Compound, Case, Method, Remark, Thermochemical threshold at 0 K [eV]
loss of Cl⁻ from NbFCl on gas-phase electron attachment to leave neutral NbF, -, CCSD(T)//ωB97X-D3(BJ), not checked against measurements, 1.67
gas-phase dissociative ionization e⁻ + Zr(OEt)2 → Zr(OEt) + OEt⁺ (rearranged) + 2 e⁻, -, ωB97M-V//ωB97X-D3(BJ), not checked against measurements; a ground state's spin is unsure; spin-contaminated, 11.11
gas-phase dissociative ionization e⁻ + GeH2(OMe)2 → GeH2(OMe)⁺ + OCH3 + 2 e⁻, -, r2SCAN-D4//ωB97X-D3(BJ), not checked against measurements, 10.99
dissociative electron attachment to gas-phase P(SH) giving P⁻ + SH, -, CCSD(T)//ωB97X-D3(BJ), not checked against measurements; a ground state's spin is unsure, 1.91
gas-phase ion-pair formation e⁻ + guan → CH3CHNC(N(CH3)2)NCH(CH3)2⁺ + CH3⁻ + e⁻, "parent molecule: the neutral radical of the N,N'-diisopropyl-2-dimethylamidoguanidinato ligand", B2GP-PLYP-D3(BJ)//ωB97X-D3(BJ), not checked against measurements, 8.06
the gas-phase dissociative electron attachment e⁻ + HSCH2CH2SH → CH2CH2SH⁻ (as loosely held pieces) + SH, "parent molecule: 1,2-ethanedithiol", r2SCAN-D4//ωB97X-D3(BJ), not checked against measurements, 1.09
gas-phase dissociative electron attachment e⁻ + Ir(C5Me5)(C2H4)2 → Ir(C5Me5)(C2H4)⁻ + C2H4, -, ωB97M-V//ωB97X-D3(BJ), not checked against measurements, 1.44
the gas-phase dissociative electron attachment e⁻ + GeCpMe3 → GeMe3⁻ + Cp, -, B2GP-PLYP-D3(BJ)//ωB97X-D3(BJ), not checked against measurements, 1.72
gas-phase dissociative electron attachment e⁻ + MoOCl(OiPr) → MoCl(OiPr)⁻ + O, -, B2GP-PLYP-D3(BJ)//ωB97X-D3(BJ), not checked against measurements, 5.56
TaCl4(CO)⁺ formation from gas-phase TaCl5(CO) (e⁻ + TaCl5(CO) → TaCl4(CO)⁺ + Cl + 2e⁻), -, ωB97M-V//ωB97X-D3(BJ), not checked against measurements, 10.76
gas-phase dissociative electron attachment e⁻ + GaMe(NMe2)2 → GaMe(NMe2)⁻ + NMe2, -, B2GP-PLYP-D3(BJ)//ωB97X-D3(BJ), not checked against measurements, 2.05
the gas-phase dissociative electron attachment e⁻ + Si(vinyl)Cl → Si(vinyl)⁻ + Cl, -, r2SCAN-D4//ωB97X-D3(BJ), not checked against measurements, 3.16